Calculated properties

We ran PBEsol on HSE06 geometries on an N vacancy (charge 0; spin moment 1 μB; 4.0 Å into the Al0.25Ga0.75N from the interface at the Ga face (0001) of Al0.25Ga0.75N; nearest its centre are Ga at 1.9 Å, Al at 1.9 Å and Ga at 2.0 Å) in a stack of Al2O3/Al0.25Ga0.75N(0001) (remark: atoms' shifts narrowly missed their lab check; one small model of the interface; the glass has partly ordered) and found that its initial-state N 1s binding-energy shift caused by the defect (mean over 2 atoms 3.1 Å from the defect's centre, the 2nd highest in value of 3 sorts there) is 0.12 eV, its initial-state N 1s binding-energy shift caused by the defect (one atom 3.1 Å from the defect's centre, the highest in value of 3 sorts there) is 0.26 eV, its initial-state Ga 2p binding-energy shift caused by the defect (one atom 3.2 Å from the defect's centre) is 0.01 eV, its initial-state N 1s binding-energy shift caused by the defect (one atom 3.2 Å from the defect's centre, the 3rd highest in value of 3 sorts there) is -0.08 eV, its initial-state N 1s binding-energy shift caused by the defect (one atom 3.2 Å from the defect's centre, the 2nd highest in value of 3 sorts there) is 0.00 eV and its initial-state N 1s binding-energy shift caused by the defect (mean over 2 atoms 3.2 Å from the defect's centre, the highest in value of 3 sorts there) is 0.07 eV. When interstitial H (charge 0; spin moment 1 μB; 1.5 Å into the amorphous SiO2 from the interface at the Si face (0001) of 4H-SiC; nearest its centre are H at 0.0 Å, C at 1.1 Å and H at 1.7 Å) in a stack of nitrided SiO2 on the (0001) and (000-1) faces of 4H-SiC is calculated with PBEsol on HSE06 geometries (remark: atoms' shifts narrowly missed their lab check; one small model of the interface; includes a wider rearrangement of the stack; atoms move off their sites), the initial-state N 1s binding-energy shift caused by the defect (one atom 3.7 Å from the defect's centre) is -0.53 eV, the initial-state C 1s binding-energy shift caused by the defect (one atom 3.9 Å from the defect's centre) is 0.07 eV and the initial-state O 1s binding-energy shift caused by the defect (one atom 3.9 Å from the defect's centre) is 0.01 eV. We ran PBEsol on r2SCAN geometries on interstitial O (1.8 Å into the amorphous Ta2O5 from the electrode's outer plane; nearest its centre are O at 0.0 Å, Ti at 1.8 Å and Ti at 1.9 Å) in a stack of a-Ta2O5 between two TiN(001) contacts (5.2 extra O/nm²) (remark: atoms' shifts narrowly missed their lab check; one small model of the interface; includes a wider rearrangement of the stack) and found that its initial-state N 1s binding-energy shift caused by the defect (one atom 2.5 Å from the defect's centre) is -0.17 eV, its initial-state N 1s binding-energy shift caused by the defect (one atom 2.6 Å from the defect's centre) is -0.14 eV, its initial-state O 1s binding-energy shift caused by the defect (one atom 2.8 Å from the defect's centre) is -0.07 eV, its initial-state O 1s binding-energy shift caused by the defect (one atom 2.9 Å from the defect's centre, the lower in value of 2 sorts there) is 0.02 eV, its initial-state O 1s binding-energy shift caused by the defect (one atom 2.9 Å from the defect's centre, the higher in value of 2 sorts there) is 0.20 eV and its initial-state O 1s binding-energy shift caused by the defect (one atom 3.0 Å from the defect's centre) is -0.09 eV. When an N dangling bond (backed by two Si) with added H (charge +2; 0.1 Å into the amorphous Si3N4 from the interface; nearest its centre are H at 0.5 Å, N at 0.5 Å and Si at 1.9 Å) in a stack of Si3N4 on (001) silicon is calculated with PBEsol on HSE06 geometries (remark: atoms' shifts narrowly missed their lab check; one small model of the interface; includes a wider rearrangement of the stack), the initial-state N 1s binding-energy shift caused by the defect (one atom 3.8 Å from the defect's centre) is 0.72 eV, the initial-state Si 2p binding-energy shift caused by the defect (one atom 3.9 Å from the defect's centre) is 0.36 eV and the initial-state Si 2p binding-energy shift caused by the defect (one atom 4.0 Å from the defect's centre) is 0.22 eV.